Computed values

rhombohedral lithium niobate (space group R3c, #161), substitutional vanadium on the niobium site, Δμi = 0 for all elements, relative to the elemental phases | DFT-HSE06 (remark: a hybrid suits this metal reservoir poorly; not checked against measurements) | defect formation energy at the valence band maximum (q = -1) 4.93 eV | defect formation energy at the valence band maximum (q = -2) 8.42 eV | defect formation energy at the valence band maximum (q = -3) 13.05 eV
adsorbed CH3CHCH on Al-terminated Ni2Al3(10-11) | rev-vdW-DF2 (remark: this method missed its lab check) | energy of formation from CH4(g) and H2(g) 2.08 eV